hexagonal La2O3 (space group P-3m1), Si_La–V_O pair, charge +2, spin 1/2, on the O site with 6 La at a mean 2.73 Å, about Cs symmetry, nucleus: La with 6 O at 2.33 to 2.66 Å, 3.85 Å from the atom with the most spin, mean of 2 alike | DD-PBE0 on HSE06 geometries (remark: the isotropic part lacks core polarization) | isotropic HFCC for lanthanum-139: 186 MHz | ¹³⁹La dipolar hyperfine term A_dip (A∥ = A_iso + 2A_dip): 25.1 MHz